Simulation summary

AgCu2SnSe4 (space group I-42m), neutral Sn vacancy, 32-atom cell, from the pure elements / DFT-PBEsol / E_f 3.12 eV